At the r²SCAN level, NiPt5Ag2 in I4/mmm shows a Ni-site μ_spin magnitude (incl. SOC) of 1.02 μB, a Pt-site μ_spin magnitude (incl. SOC) of 0.17 μB and a net spin magnetisation including spin-orbit coupling of 1.76 μB per formula unit. At the r2SCAN+U level, CuZn2WO6 in P1 shows a maximum sphere-projected spin moment of 0.70 μB. According to r²SCAN, hexagonal B4CrTa in No. 191 has a ρλ figure of merit along the worst transport axis of 24.3 ×10⁻¹⁶ Ω m². According to r2SCAN+rVV10, orthorhombic C6H2CaO4S in No. 57 has a B/G ratio of 3.44, a longitudinal wave velocity of 5.81 km s⁻¹, a transverse wave speed c_T of 2.66 km s⁻¹, a mean sound velocity v_m of 3.00 km s⁻¹, a characteristic Debye temperature Θ of 392 K and a minimum lattice thermal conductivity κ_min of 1.2 W/mK.